Simulation summary

- m-phase HfO$_2$(001) contacted on both sides by Ti$_3$AlC(001), O atom (bonded to 1 Si at 1.67 Å and 2 Hf at 2.13 to 2.24 Å; bonded to the added Si; 4.4 Å into the monoclinic HfO2(001) from the electrode's outer plane) at Si on Hf's site (2.9 Å into the monoclinic HfO2(001) from the electrode's outer plane) in a stack: PBEsol ΔSCF on r2SCAN geometries (remark: atoms' shifts narrowly missed their lab check; one small model of the interface; the stack's own moments are left out; the shift's zero is unsure by a few tenths of an eV) core-level O 1s binding-energy shift (relative to the mean line 3 to 5.5 Å from the metal in the monoclinic HfO2(001) without the defect) 0.81 eV, initial-state part of the O 1s shift (relative to the mean line 3 to 5.5 Å from the metal in the monoclinic HfO2(001) without the defect) 0.35 eV, final-state (screening) part of the O 1s shift (relative to the mean line 3 to 5.5 Å from the metal in the monoclinic HfO2(001) without the defect) 0.46 eV